- methylated amorphous SiO2 (a model of SiOCH), with 2.8 Si-CH3 and 1.4 OH per nm², carrying the product of O-H* + RuCpEt(CO)2 → O-RuEt(CO)2* + CpH, reaction RuEt(CO)2* + H2 → RuH(CO)2* + C2H6, 1.45 nm² cell: r2SCAN+rVV10 (remark: one patch of a glass that a learned potential made; the slab may have a lower form) length of the new Ru-H bond in the product 1.54 angstrom
- N vacancy near the SiO$_{2}$/polar-GaN interfaces, 3.9 Å into the GaN from interface 1, the Ga face, (0001), of GaN against SiO2, at a site bonded to 4 Ga, Fermi level at the VBM of GaN, against N2 molecules: DFT-r2SCAN (remark: one site in one model; not checked against measurements) defect formation energy in charge state +2 1.88 eV, defect formation energy in charge state +1 1.84 eV, defect formation energy in charge state 0 4.07 eV, defect formation energy in charge state -1 6.44 eV